## Zr9Sn4C6 in R-3m, no. 166, (0001) surface
r2SCAN results
r2SCAN molecular adsorption energy of H2O: -0.18 eV

## Ni5N in Cmmm, no. 65, (010) surface
r2SCAN results
r2SCAN molecular adsorption energy of H2O: -0.21 eV